Computed values

r2SCAN+rVV10 run on Ba₂Ag₃InBi₄ (P4̄m2) finished: K0 = 49 GPa